La8CSe4S3 in R-3m / r2SCAN+rVV10 / stiffness matrix element C11: 136 GPa / stiffness matrix element C12: 42.6 GPa / stiffness matrix element C13: 61.6 GPa / stiffness matrix element C33: 121 GPa / stiffness matrix element C44: 63.4 GPa / stiffness matrix element C14: -25.8 GPa
tetragonal ScNi4P3 in P4/mmm / r2SCAN / stiffness matrix element C11: 290 GPa / stiffness matrix element C12: 92.5 GPa / stiffness matrix element C13: 141 GPa / stiffness matrix element C33: 297 GPa / stiffness matrix element C44: 85.7 GPa / stiffness matrix element C66: 48.4 GPa
triclinic C10H18N8O14U in P-1 / r2SCAN+rVV10 / stiffness matrix element C44: 7.2 GPa / stiffness matrix element C55: 6.1 GPa / stiffness matrix element C66: 4.9 GPa / stiffness matrix element C14: 1.8 GPa / stiffness matrix element C15: 0.6 GPa / stiffness matrix element C16: 1.9 GPa
monoclinic KMn2O(HPO4)(PO4) in P21/m / r2SCAN+U / stiffness matrix element C11: 160 GPa / stiffness matrix element C12: 41.8 GPa / stiffness matrix element C13: 46.3 GPa / stiffness matrix element C22: 149 GPa / stiffness matrix element C23: 50.3 GPa / stiffness matrix element C33: 167 GPa